Calculated properties

the reaction CH3CH2OH* → CH3CH2O* + H* on Ru(0001) precovered with 1.9 (Cp) per nm² (1.59 nm² cell) was studied in r²SCAN+rVV10//rev-vdW-DF2 (remark: not checked against measurements), where its ΔE of reaction with adsorbates at infinite separation equals -0.74 eV. Within RPBE//r²SCAN+rVV10, the reaction imidazole → C3H3N2* + H* (by C-H scission) on clean Mo(110) (1.12 nm² cell) (remark: not checked against measurements) is found to have an adsorbed-product state energy with respect to the isolated reactants (with annealing of the surface) of -1.72 eV.